{"compound": "CdAl4As4Se", "space_group": "R3m, no. 160", "system": "element: Al", "method": "r2SCAN", "mean screening shift of the Al 2p3/2 core level [eV]": 0.68}